First-principles data

When ordered LaTe₀.₅Se₀.₁₂₅S₀.₃₇₅ (R-3m, no. 166) is calculated with r²SCAN+rVV10, the interband contribution to ε_2 at 0.5 eV is 89, the interband contribution to ε_2 at 0.75 eV is 32, the interband contribution to ε_2 at 1 eV is 30, the interband contribution to ε_2 at 1.25 eV is 14, the interband contribution to ε_2 at 1.5 eV is 6.7 and the interband contribution to ε_2 at 2 eV is 2.8.
When CuSe₈Zr₄ (F-43m, no. 216) is calculated with DFT (r2SCAN), the interband contribution to ε_2 at 0.5 eV is 1.1, the interband contribution to ε_2 at 0.75 eV is 1.3, the interband contribution to ε_2 at 1 eV is 1.6, the interband contribution to ε_2 at 1.25 eV is 2.0, the interband contribution to ε_2 at 1.5 eV is 3.7 and the interband contribution to ε_2 at 2 eV is 13.
When Ti2VAl (Fm-3m) is calculated with DFT (r2SCAN), the interband contribution to ε_2 at 0.5 eV is 41, the interband contribution to ε_2 at 0.75 eV is 30, the interband contribution to ε_2 at 1 eV is 29, the interband contribution to ε_2 at 1.25 eV is 19, the interband contribution to ε_2 at 1.5 eV is 21 and the interband contribution to ε_2 at 2 eV is 19.
We ran DFT (r2SCAN) on As₂CaCuPd (I-4m2, no. 119) and found that its interband contribution to ε_2 at 0.5 eV is 11, its interband contribution to ε_2 at 0.75 eV is 11, its interband contribution to ε_2 at 1 eV is 13, its interband contribution to ε_2 at 1.25 eV is 18, its interband contribution to ε_2 at 1.5 eV is 28 and its interband contribution to ε_2 at 2 eV is 13.